| compound | symmetry | functional | result |
|---|---|---|---|
| Zr$_6$CoZn$_5$ | No. 71 | r2SCAN | zirconium 4d density of states at the Fermi energy per eV per zirconium atom 0.77; cobalt 3d density of states at the Fermi energy per eV per cobalt atom 0.18; zinc 3d density of states at the Fermi energy per eV per zinc atom 0.009 |
| Ba$_2$TiTe$_4$ | No. 11 | r2SCAN+rVV10 | cell volume per atom 37.7 Å³/atom |
| Ca$_2$MnNbO$_6$ | No. 11 | r2SCAN+U | stiffness coefficient c$_{46}$ 5.0 GPa |
| SmPS | No. 62 | r2SCAN | minimum P–P interatomic distance 2.24 Å; Sm–S nearest-neighbor distance 2.79 Å |
| RbTlRhF6 | P312 | r2SCAN | cell volume per atom 20.0 Å³/atom |
| ScMg2Ag3 | P4/mmm | r2SCAN | bulk modulus K 73 GPa |
| Cu$_2$Mg$_7$O$_9$ | No. 2 | r2SCAN | electron mass 33° off the c-axis 4.3 mₑ; electron effective mass m* along a direction tilted 23° from the reciprocal axis b* 6.3 mₑ; effective mass of conduction electrons along a direction inclined 29° to the reciprocal lattice vector a* 37 mₑ |
| CaLuGaO$_4$ | No. 62 | r2SCAN | cell volume per atom 13.6 Å³/atom |